Calculated properties

| compound | space group | system | method | ΔE_f [eV atom⁻¹] |
|---|---|---|---|---|
| LuAu2 intermetallic | I4/mmm | - | r²SCAN | -0.91 |
| Nb12Sr14O42N | P1 | without spin polarization | r²SCAN | -3.12 |
| Ag2S2O7 | P-1 | - | r²SCAN+rVV10 | -1.12 |
| KBS2 | R-3c | - | r²SCAN | -1.03 |